Calculated properties

Compound, System, Functional, Remark, Result
HfO2/SiO2 on Si(110), Hf atom (bonded to 5 O at 2.00 to 2.07 Å; 2.7 Å from the defect's centre; 2.1 Å into the amorphous HfO2 from the SiO2/HfO2 interface nearest the channel's lower face) at interstitial H (charge +1; 2.4 Å into the amorphous HfO2 from the SiO2/HfO2 interface nearest the channel's lower face) in a stack, r2SCAN ΔSCF on HSE06 geometries, atoms' shifts narrowly missed their lab check; one small model of the interface; a final state kept from drawing electrons into an empty level; the frozen core made Hf's shifts 21% too large in test molecules, core-level Hf 4f binding-energy shift (relative to the mean line inside the amorphous HfO2 without the defect) 0.34 eV
m-HfO2(001)/a-SiO2 heterostructure, Hf atom (bonded to 4 O at 1.94 to 2.23 Å and 1 Hf at 3.23 Å; 1.7 Å from the defect's centre; 1.0 Å into the monoclinic HfO2 from the interface) at an O vacancy (charge 0; 0.8 Å into the monoclinic HfO2 from the interface) in a stack, PBEsol ΔSCF on HSE06 geometries, atoms' shifts narrowly missed their lab check; one small model of the interface; the frozen core made Hf's shifts 21% too large in test molecules, core-level Hf 4f binding-energy shift (relative to the same atom without the defect) -0.39 eV; initial-state part of the Hf 4f shift (relative to the same atom without the defect) 0.00 eV; final-state (screening) part of the Hf 4f shift (relative to the same atom without the defect) -0.39 eV